First-principles data

V₅GeB₂ (I4/mcm) | DFT-r2SCAN | σ_abs/V for a small spherical nanoparticle in water at λ = 400–700 nm 12 μm²/μm³ | σ_abs/V for a small spherical nanoparticle in water at λ = 700–1350 nm 4.3 μm²/μm³